When the etch step (*Si)GeH3 + HF(g) → *SiH + GeH3F(g) (HF breaking the last Ge-Si back bond) on Si(111) with a full layer of H, one on each top Si atom (A = 1.15 nm² per surface cell) is calculated with transition-state theory on RPBE//r2SCAN+rVV10 (remark: r2SCAN+rVV10 missed its lab check on barriers), the log10 of the rate per vacant site in s⁻¹ for barrier crossing from the gas phase, 1 Torr and 25 °C is -28.0, the log10 of the rate per vacant site in s⁻¹ for barrier crossing from the gas phase, 1 Torr and 250 °C is -14.8 and the log10 of the rate per vacant site in s⁻¹ for barrier crossing from the gas phase, 1 Torr and 600 °C is -7.6. We ran transition-state theory on ωB97M-V//r2SCAN+rVV10 with a CCSD(T) cluster correction on the etch step (*O)Si(CH3)3 + H2O(g) → *OH + Si(CH3)3(OH)(g) (H2O breaking the last Si-O back bond) on methyl-capped low-cristobalite SiO2(101) with 2.4 trimethylsiloxyl groups and 2.4 OH per nm² (A = 1.63 nm² per surface cell) (remark: r2SCAN+rVV10 missed its lab check on barriers; a higher saddle may lie on the way) and found that its log10 of the rate per vacant site in s⁻¹ for barrier crossing from the gas phase, 1 Torr and 250 °C is -10.4, its log10 of the rate per vacant site in s⁻¹ for barrier crossing from the gas phase, 1 Torr and 600 °C is -5.6, its log10 of the surface reaction rate constant in s⁻¹ at 25 °C, from the adsorbed state is -19.8, its log10 of the surface reaction rate constant in s⁻¹ at 250 °C, from the adsorbed state is -6.1 and its log10 of the surface reaction rate constant in s⁻¹ at 600 °C, from the adsorbed state is 1.1.